First-principles data

With r²SCAN, we obtain for monoclinic N3WY (space group P21/m) (at 600 K) a median group velocity of heat-carrying phonons along the direction of lowest thermal conductivity of 2.1 km/s and a median lifetime of phonons carrying heat along the worst-conducting direction of 5.5 ps.